Calculated properties

We ran PBEsol on Pt3Pd2 (space group C2/m) (remark: doubtful) and found that its electronic DOS in a window of about ±0.4 eV centered on the Fermi energy is 1.500 states/eV per atom. When Pd (space group Fm3̄m) is calculated with PW91 (remark: doubtful), the electronic DOS in a window of about ±0.4 eV centered on the Fermi energy is 1.570 states/eV per atom. When Cl at the S position (site 1 of 2) in 3R-NbS₂ (12.5% Cl) is calculated with rev-vdW-DF2, the electronic DOS in a window of about ±0.4 eV centered on the Fermi energy is 0.522 states/eV per atom. We ran r2SCAN on an atomically thin sheet of NiS and found that its electronic DOS in a window of about ±0.4 eV centered on the Fermi energy is 0.998 states/eV per atom.